DFT results

PtBi2(100) surface in I4/mmm, film thickness 10.2 Å; DFT-PBEsol; surface energy γ: 0.6 J m-2